Simulation summary

| Formula | Space group | System | Functional | Remark | F–C stretching force constant for the nearest C atom [eV/Å²] | F–C stretching force constant for the 2nd nearest C atom [eV/Å²] | k_stretch(F–C) for the 3rd nearest C [eV/Å²] | k_stretch(F–C) for the 4th–5th nearest C [eV/Å²] |
|---|---|---|---|---|---|---|---|---|
| C | Fd-3m | interstitial F, charge -1 | DFT-r2SCAN | rough, as an atom is too loosely held to be harmonic | 29.4 | 7.3 | 10.1 | 12.8 |